compound	space group	system	expt.	theory	remark	result
Ga6Zn3Au5Ag	C2/m	large pair separation	-	WC	-	density of states within about 0.4 eV of the Fermi level 0.356 states/eV per atom
BaTa2O6	P-31m	(10-11) surface, 10.7 Å film	-	GGA-PBEsol	-	surface energy 0.67 J/m²
Cu3Au-type SnPt3	-	Au_Sn center, on 1 of 8 sublattice sites	-	r²SCAN	-	density of states within about 0.4 eV of the Fermi level 0.484 states/eV per atom
thenardite-type cadmium orthosilicate	-	-	-	GGA-PBEsol	-	calculated smallest direct gap 1.688 eV
RuPdAs	F-43m	-	-	PET-MAD-S 1.6 (machine-learned potential)	-	volume 15.8 Å³ per atom
RuNb3 (100)	Immm	d_slab = 9.6 Å	-	GGA-PBEsol	-	surface energy 2.99 J/m²
Rb2CoNi2S4	Fmmm	neutral S interstitial, 36-atom cell	-	r²SCAN	-	largest shift of a host atom 0.405 Å
Li4Pt3Si	R32	As substituting for Si, 1 in 4	-	r²SCAN	-	lattice constant a 6.949 Å; lattice constant c 16.37 Å; mean distance from the doped site to its 10 nearest neighbours 2.607 Å; change in volume per atom 1.073 %
ScYGe2	Pmc21	-	-	GGA-PBEsol	-	formation energy -0.91 eV per atom
CaRuCoSi2	I-4m2	(100) surface, 12.0 Å film	-	r²SCAN	-	surface energy 2.02 J/m²
LaBa4O5	I4	F_O center (next to 5 Ba and 1 La), on 1 of 15 sublattice sites	-	r2SCAN+SOC	-	density of states within about 0.4 eV of the Fermi level 0.246 states/eV per atom
GaNaK2H6	Fm-3m	-	-	PBEsol+D3(BJ)	-	electron effective mass 0.34 electron masses
SnZnPSb (010)	Cc	d_slab = 12.7 Å	-	vdW-DF-cx	-	ionization energy 4.86 eV
MgV4O10	Amm2	Ti substituting for V (9-fold site), 1 in 12	-	r²SCAN	-	lattice constant a 11.22 Å; lattice constant b 3.601 Å; lattice constant c 10.03 Å; mean distance from the doped site to its nearest neighbour 1.680 Å; change in volume per atom 0.376 %
SnZrHf	Pnma	-	-	r²SCAN	-	density of states within about 0.4 eV of the Fermi level 0.745 states/eV per atom
Re2SSe3	P-1	two-dimensional (2D) nanosheet, 3-layer	-	LDA	-	ionization energy 5.46 eV
Ga3InPSb3	P1	As_Sb center (next to 3 Ga and 1 In), on 1 of 12 sublattice sites	-	r²SCAN	-	lattice constant a 4.261 Å; lattice constant b 7.397 Å; lattice constant c 7.432 Å; mean distance from the doped site to its 4 nearest neighbours 2.513 Å; change in volume per atom -1.534 %
cubic barium zirconium oxide	Pm-3m	Ce_Zr center, on 1 of 7 sublattice sites	-	r²SCAN	-	substitution energy 1.24 eV
Cs2S	Pnma	(001) surface, 15.4 Å film	-	HSE03	-	calculated smallest direct gap 2.093 eV
Ru2MnW	Fm-3m	-	-	PBEsol+DMFT	-	largest lasting moment of a d shell in the paramagnet 3.739 μB; largest instantaneous moment of a d shell 3.872 μB
MgCu2SiS4	Pmn21	Ni substituting for Mg, 1 in 4	undoped MgCu2SiS4 (orthorhombic, Pmn21): band gap = 3.2 eV	HSE	doubtful	calculated widest gap near the Fermi level 1.513 eV
SnCd2SiAs4	I-4	Pb_Sn center, on 1 of 4 sublattice sites	-	HSE	-	calculated widest gap near the Fermi level 0.701 eV; calculated gap between filled and empty levels 0.701 eV
Si3As4	P-43m	Sn_As center, on 1 of 16 sublattice sites	-	PET-OMAD-S (machine-learned potential)	-	substitution energy 0.86 eV
Pb3SnS2Se2	Pmm2	P substituting for Se (next to 6 Pb), 1 in 8	-	LDA	-	substitution energy 1.45 eV
Hf2Ge	I4/mcm	(101) surface, 4.1 Å film	-	LDA	-	density of states within about 0.2 eV of the Fermi level 1.084 states/eV per atom
In2Ir2Ca	Fmmm	-	-	GGA-PBEsol	-	volume 21.2 Å³ per atom
In5Hf4Sc	P4/mmm	Hf_In[0] center (site 3 of 3), 40-atom simulation cell, with respect to the elemental phases	-	r²SCAN	-	formation energy 0.43 eV
WSi4C5	P3m1	Ge_Si center (site 2 of 4), on 1 of 16 sublattice sites	-	r²SCAN	-	substitution energy 1.42 eV
AgPd3	Pm-3m	-	-	EAM (force field)	-	volume 15.2 Å³ per atom
Hg4Mg2Se5S	P1	-	-	r²SCAN	-	transverse speed of sound in a polycrystal 1.530 km/s; elastic Debye temperature 169.5 K
AgPdY2	P4/mmm	-	-	HSE	doubtful: it includes the strain energy of another functional's geometry	formation energy -0.68 eV per atom
Ta5NbMo6	Immm	(001) surface, 20.3 Å film	-	r²SCAN	-	surface energy 2.90 J/m²